Simulation summary

the Σ9 (552)/(-1-12)[1-10] asymmetric tilt grain boundary in bcc Ta was studied in r2SCAN (remark: this method missed its lab check; may depend on the cell's size), where its GB energy equals 1.338 J m-2 and its interfacial excess volume per unit area equals 0.23 Å.